Calculated properties

compound	system	theory	remark	result
α-cristobalite SiO2(101) with 4.9 single silanols per nm²	band of the rock of CH3 bonded to C (mixed with the C-C stretch of CH3 bonded to C; 2 modes per cell) at the reacting site after the step O-H* + Ru(EtCp)(dmpd) → O-Ru(EtCp)* + Hdmpd (dmpd = 2,4-dimethylpentadienyl), 1.6 nm² cell	DFT (PBEsol)	not checked against measurements; the product may have lower forms; rough, from few k-points	IIR per cell (in-plane, x + y) 9.3 km/mol
clean Si(001)-(2×1) surface	band of the bend of SiH bonded to three Si (2 modes per cell) at the reacting site after the step SnH4(g) → SnH3* + H* (at neighbouring atoms of two dimers in one row (bare Si and bare Ge)), 2.4 nm² cell	rev-vdW-DF2	not checked against measurements; the product may have lower forms	IIR per cell (E ⊥ surface) 0.2 km/mol